crystal  method  remark  result
rhombohedral Al2O3(01-12) grown on orthorhombic TcP3(100)  r2SCAN+rVV10  -  W_sep 0.764 J m⁻²; minimum distance across the interface d_min 1.72 Å; dipole potential step across the interface -1.36 eV
Pm-3m CuAu3(111) on R-3m Sb2Te3(0001)  r2SCAN+rVV10  this method failed a lab check: work of separation  W_sep 0.828 J m⁻²